DFT results

dried a-SiO₂ with strained, exposed Si sites and 1.4 free OH/nm², reaction SiH3Me → SiH2Me* + H* (opening one of the surface's Si-O bonds; SiH3Me = methylsilane), 10 Pa gas pressure, 1.45 nm² cell by transition-state theory on r2SCAN+rVV10 (remark: this method missed its lab check on sticking probabilities; one patch of a glass that a learned potential made; the product can fall back, so it assumes a further step that takes 1 s; the slab has a lower form) → log10 of the site-normalized net reaction rate in s⁻¹ at 150 °C, with competing channels neglected 0.9, log10 of the site-normalized net reaction rate in s⁻¹ at 250 °C, with competing channels neglected 0.7, log10 of the site-normalized net reaction rate in s⁻¹ at 350 °C, with competing channels neglected 0.3, log10 of the site-normalized net reaction rate in s⁻¹ at 450 °C, with competing channels neglected -1.2
amorphous Si₃N₄ with surface densities of 4.3 NH₂ and 4.3 NH per nm², reaction [C2F3O2]* + HfCp(NMe2)3 → NMe2* + [C2F3O2]Hf(C5H5)(NMe2)2 (HfCp(NMe2)3 = (cyclopentadienyl)tris(dimethylamido)hafnium) at a full inhibitor layer of CF3COOH (bound by CF3COOH + NH2* → C2O2F3* + NH3; 3.4 per nm²), less one molecule per cell,, 10 Pa gas pressure, 1.16 nm² cell by transition-state theory on r2SCAN+rVV10 (remark: not checked against measurements; a higher saddle may lie on the way; an unconfirmed saddle; its edge-sharing tetrahedra may be unusually reactive; one patch of a glass that a learned potential made; the slab has a lower form; with estimated vibrations) → log10 of the site-normalized net reaction rate in s⁻¹ at 150 °C, with competing channels neglected -34.7, log10 of the site-normalized net reaction rate in s⁻¹ at 250 °C, with competing channels neglected -29.3, log10 of the site-normalized net reaction rate in s⁻¹ at 350 °C, with competing channels neglected -25.6